DFT results

## In2NP (P3m1)
PBE results
E_form: 0.10 eV atom⁻¹

## La4Pt4Bi3Sb (P-43m)
MACE-MPA-0+D3(BJ) (machine-learned potential) results
G_Hill: 33.66 GPa
Young's modulus (Voigt–Reuss–Hill average): 90.24 GPa
maximum zone-centre vibrational frequency of the computational cell: 145.7 cm-1
alloy formation enthalpy from the F-43m parent compounds LaPtBi and LaPtSb: -1.028 meV per atom
ν (Hill average): 0.341
longitudinal acoustic velocity (polycrystalline average): 3.580 km/s

## Zn2SSe (P3m1), point defect Se_S^{0}, periodic cell with 36 atoms
PBEsol results
mean outward displacement of first-shell atoms from the defect site: 0.087 angstrom
maximum host-atom displacement Δr_max: 0.090 angstrom

## Co3V2Si4 (P-3m1)
PET-OMat-S (machine-learned potential) results
bulk modulus B_0: 158 GPa